Within r2SCAN shifted to the HSE06 gap, Y6SeO12 in No. 148 is found to have a refractive index perpendicular to the c axis at 589 nm of 1.97 and a refractive index along the c axis at 589 nm of 1.96. Within r2SCAN, Zr2GeSb in No. 166 is found to have an abs. cross section per particle volume (small sphere in water, 400–700 nm) of 12 μm²/μm³ and an abs. cross section per particle volume (small sphere in water, 700–1350 nm) of 5.6 μm²/μm³. Within r2SCAN+rVV10, Hg2Ga2Br7 in Cm is found to have a worst-axis resistivity scaling figure of merit ρ0 × λ of 229 ×10⁻¹⁶ Ω m² and a current spin polarisation P of 3 %. antiperovskite Fe3SnC in Pm-3m was studied in r2SCAN, where its bulk modulus K equals 147 GPa. Within r2SCAN, Sr2Pd4Zn3Sn intermetallic in No. 115 is found to have a Drude plasma frequency of 4.50 eV, an rms Fermi velocity ⟨v_F²⟩^(1/2) of 6.46 ×10⁵ m/s, a ρ0 × λ of 16.3 ×10⁻¹⁶ Ω m², a plasma frequency along the direction where it is lowest of 3.66 eV, a highest plasma frequency ωp in any direction of 4.87 eV and a product of resistivity and electron mean free path along the most favourable axis of 13.9 ×10⁻¹⁶ Ω m². SrPt2SnSi in P4/nmm was studied in r2SCAN, where its interband imaginary permittivity ε″ at 3 eV equals 5.4 and its interband imaginary permittivity ε″ at 5 eV equals 7.0. The 193Ir Mössbauer spectrum of La2Rh3IrP4 in P-4m2 was studied in r2SCAN, where its δIS (Ir, rel. to Ir metal) equals -0.88 mm/s. C4H9N9O5 in No. 2 was studied in r2SCAN+rVV10, where its closest H–N contact distance equals 1.01 Å, its closest C–O contact distance equals 1.24 Å, its closest O–N contact distance equals 1.24 Å and its closest C–N contact distance equals 1.31 Å. Within HSE06, FeV5P6O24 in No. 1 is found to have a theoretical lowest direct bandgap of 2.00 eV. Within r2SCAN, Sr3Ge2Si2 in No. 71 is found to have a λ at the reflectance dip of 650 nm and a reflectivity at the bottom of the spectral dip of 26 %. hodgkinsonite (Zn2MnSiO6H2) was studied in r2SCAN+U, where its formation energy per atom equals -2.0 eV/atom. C14H18Ag2I4N2 in No. 2 was studied in r2SCAN+rVV10, where its elastic modulus c45 equals 3.1 GPa, its elastic modulus c46 equals 1.9 GPa and its elastic modulus c56 equals 0.4 GPa. Within r2SCAN, Fe2RhPt6 in C2/m is found to have a worst-axis resistivity scaling figure of merit ρ0 × λ of 14.9 ×10⁻¹⁶ Ω m² and a current spin polarisation P of 36 %. Within r2SCAN, LaSi3N5 in No. 19 is found to have a rigidity modulus of 102 GPa, a Young's modulus E of 257 GPa, a Poisson's coefficient ν of 0.26, a ρ of 4.56 g/cc, a modulus of hydrostatic compression of 174 GPa and a universal elastic anisotropy (AU) of 0.26. Experiment gives it a Young's modulus of 246 GPa (ceramic) and a Poisson's ratio of 0.238 (ceramic). hafnium nickel phosphide (HfNi2P2) in No. 164 was studied in r2SCAN, where its magnitude of the Ni spin magnetic moment with spin-orbit coupling equals 0.28 Bohr magnetons. Within r2SCAN, LiPtS2O8 in No. 12 is found to have an electron band mass of 2.00 m0.